First-principles data

GaAs (110) surface, otherwise clean, reaction H* + H* → H2(g) (recombinative desorption) at two bonded surface atoms (In-H and As-H), surface cell area 1.35 nm²; RPBE//r²SCAN+rVV10 (remark: not checked against measurements); reaction energy (to the separated products) -0.32 eV; reaction energy (to the adsorbed products, before desorption) -0.26 eV; desorption energy of the gaseous product -0.06 eV
elementary step Si3H8* → SiH3SiH2SiH2* + H* on the Si-terminated (10-12) surface of TaSi2 at a preadsorbed Si coverage of 11.8 nm⁻², 1.53 nm² surface supercell; rev-vdW-DF2 (remark: not checked against measurements); reaction energy (each species adsorbed separately) -1.15 eV
the reaction CH3C* → CH3* + C* on Ni/Si-terminated NiSi(010) (axes b < a < c); r²SCAN+rVV10//rev-vdW-DF2 (remark: not checked against measurements); reaction energy (each species adsorbed separately) -0.06 eV
otherwise H-covered Ge(110), reaction PH2* + H* → PH* + H2(g) (elimination from an adsorbed fragment; the group's H leaves with the other site's H) at two bonded surface atoms (Ge-PH2 and Ge-H), 1.36 nm² cell; r²SCAN+rVV10 (remark: not checked against measurements); reaction energy (to the separated products, at the best site found) 1.54 eV
clean Ge(001)-(2×1), reaction Pb (adatom) + Ge (top layer) → Pb (top layer) + Ge (adatom) (an adatom's exchange into the top layer), surface cell area 2.56 nm²; r²SCAN+rVV10 (remark: not checked against measurements); reaction energy 0.23 eV
bare Pt(111) facet, reaction F* + H* → HF (ligand's removal by adsorbed hydrogen; following HF → F* + H*), surface cell area 1.07 nm²; r²SCAN+rVV10 (remark: not checked against measurements; its electronic state is in doubt); reaction energy (to the separated products) -0.14 eV; reaction energy (to the adsorbed products, before desorption) -0.38 eV; desorption energy of the gaseous product 0.24 eV
H2(ads) → 2 H(ads) on Al/Ni-terminated NiAl(110), I precoverage 7.5 nm⁻², 0.94 nm² surface supercell; RPBE//rev-vdW-DF2 (remark: not checked against measurements); reaction energy (each species adsorbed separately) 0.37 eV
otherwise clean 2×2-reconstructed InP(111)A, reaction C2H5* + H* → C2H6(g) (recombinative desorption) at two bonded surface atoms (In-C2H5 and P-H), surface cell area 1.80 nm²; HSE06-D3(BJ)//r²SCAN+rVV10 (remark: not checked against measurements); reaction energy (to the separated products) -0.23 eV; reaction energy (to the adsorbed products, before desorption) -0.52 eV; desorption energy of the gaseous product 0.28 eV
amorphous Hf2Si2O5N2, reaction Hf-O + NH3 → Hf-NH2 + H-O of one molecule with one Hf-O bond, at one 2.03 Å bond picked as typical, with the attacked Hf bonded to 5 O and 1 N, and the leaving O to 1 Si and 2 Hf at angles of 84° and 131° to the bond; r²SCAN+rVV10 (remark: this method missed its lab check on reaction energies; a learned potential made the glass; other bonds change too; the search is unsure in glasses with a metal; the attacked bond doesn't fully break); reaction energy (from the free gas and the empty glass, negative if favourable) 1.33 eV
decomposition of surface-bound O3 to surface-bound O2 and O on Rh(211) already carrying 7.5 O adatoms per nm², 1.07 nm² surface supercell; r²SCAN+rVV10//rev-vdW-DF2 (remark: not checked against measurements; a stray imaginary mode, so a lower structure may lie near; an adsorbed state may be short-lived; it may split as it lands; the slab's lower magnetic state isn't used); reaction energy (each species adsorbed separately) -1.90 eV
surface reaction Al(C2H5)3F* → Al(C2H5)3* + F* on aluminum-terminated D023-ZrAl3(110); rev-vdW-DF2 (remark: this method puts whole depositions too far uphill); reaction energy (each species adsorbed separately) -0.05 eV
hydrogenated amorphous silicon carbonitride (a-SiCN:H, 21 at.% H, Si46N32C26H28 cell), reaction Si-H + H2 → Si-H + H2 of one molecule with one Si-H bond, averaged over 3 representative bonds; r²SCAN+rVV10 (remark: this method missed its lab check on reaction energies; the glass is a bond-switching model; this glass's gap and easiest reactions may be those of defects; an exchange, so it measures only a rearrangement of the glass); reaction energy (from the free gas and the empty glass, with the by-product removed to the gas, negative if favourable) 0.00 eV
otherwise clean germanium(111)-2×2 with adatoms, reaction Cl* + H* → HCl(g) (recombinative desorption) at an adatom and the nearest rest atom (Ge-Cl and Sn-H), surface cell area 1.66 nm²; rev-vdW-DF2//r²SCAN+rVV10 (remark: not checked against measurements); reaction energy (to the separated products) 0.73 eV; reaction energy (to the adsorbed products, before desorption) 0.53 eV; desorption energy of the gaseous product 0.20 eV
hydroxylated α-Al2O3(0001) with 15.3 bridging OH per nm², reaction OH* + H2O2 → OOH* + H2O (surface group's replacement), 1.37 nm² surface cell; rev-vdW-DF2//r²SCAN+rVV10 (remark: not checked against measurements; the product isn't quite the equation's); reaction energy (from the separated reactants to the separated products) 2.07 eV; reaction energy (from the separated reactants to the adsorbed products, before desorption) 1.08 eV; desorption energy of the gaseous product 0.99 eV
reaction Al(CH3)(Cp)* → Al(CH3)* + (Cp)* on Al-terminated Ni2Al3(10-11); optB88-vdW//rev-vdW-DF2 (remark: this method puts whole depositions too far uphill); reaction energy (each species adsorbed separately) -0.99 eV
the reaction CH3C(CH2)(CH3)N* → CH3C(CH2)CH3* + N* on Si-terminated Mo3Si(110) precovered with 14.8 N per nm², 1.35 nm² cell; optB88-vdW//rev-vdW-DF2 (remark: not checked against measurements; the surface itself rearranges; the layer rearranges into a lower form than its reference; the layer has a lower arrangement that the search missed; may include a further rebuilding of the surface); reaction energy (each species adsorbed separately) 1.52 eV
β-Si3N4(0001) with respective NH2 and NH surface densities of 6.0 and 6.0 nm⁻², reaction N-H* + N-Si(NH2)3* → (N)2Si(NH2)2* + NH3 (condensation; following N-H* + SiCl4 → N-SiCl3* + HCl and then N-SiCl3* + NH3 → N-SiCl2(NH2)* + HCl and then N-SiCl2(NH2)* + NH3 → N-SiCl(NH2)2* + HCl and then N-SiCl(NH2)2* + NH3 → N-Si(NH2)3* + HCl; the grafted Si is bonded to one NH of the surface), 1.50 nm² surface cell; r²SCAN+rVV10 (remark: not checked against measurements; the by-product is still bonded); reaction energy (to the adsorbed products, before desorption) 1.71 eV
elementary reaction cyclo[CH2CH2CH2CH2CH2CH2CHCH]_ads → cyclo[CH2CH2CH2CHCH2CH2CHCH]_ads + H_ads over Al/Cu-terminated eta2-CuAl(001) (axis setting b < c < a); RPBE//rev-vdW-DF2 (remark: not checked against measurements); reaction energy (each species adsorbed separately) 0.85 eV
reaction Ta(N(CH3)2)5* + H* → Ta(N(CH3)2)4* + HN(CH3)2* on N-terminated ε-TaN(10-11); RPBE//rev-vdW-DF2 (remark: this method puts whole depositions too far uphill); reaction energy (each species adsorbed separately) -2.10 eV
otherwise clean silicon (001)-(2×1) surface whose top atomic layer is germanium, reaction B(C2H5)2* → BC2H5* + H* + C2H4(g) (β-hydride elimination; the group's β H atom goes to a surface Ge atom that is three or more bonds from its site) at the two atoms of one dimer (Ge-B(C2H5)2 and Ge-H), surface cell area 2.36 nm²; HSE06-D3(BJ)//r²SCAN+rVV10 (remark: not checked against measurements); reaction energy (to the separated products) 2.64 eV
CH3C* dissociation into CH3* and C* on the Si/Ti-terminated Ti5Si3(0001) surface; optB88-vdW//rev-vdW-DF2 (remark: not checked against measurements; the program warned about an electronic state; an adsorbed atom has sunk below the surface); reaction energy (each species adsorbed separately) -2.82 eV
the reaction Mo(Cp)* → Mo* + (Cp)* on Mo/Si-terminated tetragonal MoSi2(110); RPBE//rev-vdW-DF2 (remark: this method puts whole depositions too far uphill); reaction energy (each species adsorbed separately) 2.26 eV
NH3* → NH2* + H* on Ir(211) precovered with 1.8 CH2CHCH2/nm², 1.09 nm² surface supercell; RPBE//rev-vdW-DF2 (remark: not checked against measurements); reaction energy (each species adsorbed separately) -0.66 eV
reaction Ru(C6H6)(chd)* + O* → Ru(cyclo[CCHCHCHCHCH])(chd)* + OH* on Ru(10-11), chd: 1,3-cyclohexadiene; rev-vdW-DF2 (remark: this method puts whole depositions too far uphill; an adsorbate's ring lies on the surface, and has nearly left its metal); reaction energy (each species adsorbed separately) -2.57 eV